## B20 AlPt (P2$_1$3), copper on the aluminum site, 1 of 16 replaced
r²SCAN results
density of states within about 0.4 eV of the Fermi energy: 0.297 states/eV per atom

## orthorhombic scandium copper germanide (Sc$_3$Cu$_4$Ge$_4$) (Immm), lithium on the copper site, 25% Li-doped
r2SCAN+SOC results
density of states within about 0.4 eV of the Fermi energy: 0.240 states/eV per atom

## Ge5Si3C6 (Cm), P substituting for Ge (site 4 of 5), 1 in 15
GGA-PBEsol results
lattice parameter a: 5.510 Å
cell parameter along the b axis: 3.181 Å
c lattice constant: 19.95 Å
average of the 3 shortest interatomic distances from the doping site: 1.870 Å
relative variation of the volume per atom: -1.164 %

## intermetallic KTl, film with its surfaces parallel to the (11$\bar{2}$0) planes, thickness ≈ 11 Å, Hg substituted for the outermost Tl
DFT-LDA results
remark: doubtful: the cells may differ in a second way, such as a distortion that only some of them made, so their differences needn't come from the stated change
density of states within about 0.2 eV of the Fermi energy: 0.772 states/eV per atom